barium lead telluride (Ba$_{2}$PbTe$_{3}$) (P$\bar{3}$m1, No. 164), biaxial ε$_{∥}$ = -1%, (0001) plane by HSE06 -> calculated energy gap 2.38 eV
SnCoFeCuGe (Pmma, No. 51), up-down-up-down spin configuration by HSE06 -> calculated energy gap 0.00 eV
GaIn$_{6}$P$_{2}$Sb$_{5}$ (R3m, No. 160), pressurized to 6 GPa by HSE06 -> calculated energy gap 0.00 eV
intermetallic Fe$_{3}$Ir$_{2}$Ni$_{5}$ (P3m1, No. 156), uniaxial [0001] strain of +3% by r2SCAN -> calculated energy gap 0.00 eV
La2STeH2 (P-3m1), +2% uniaxial strain along [1-100] by evGW0@r²SCAN -> calculated energy gap 3.11 eV
Au3Cu7 (C2/m), +2.4% uniaxial strain along [100] by LDA (VWN) -> calculated energy gap 0.00 eV
intermetallic HgMoIr$_{2}$ (P4/mmm, No. 123) by GW (G0W0@PBEsol) -> calculated energy gap 0.00 eV
intermetallic RhPt$_{2}$Cu$_{4}$Ni (I4/mmm, No. 139), biaxial ε$_{∥}$ = -0.5%, (001) plane by PBEsol+SOC -> calculated energy gap 0.00 eV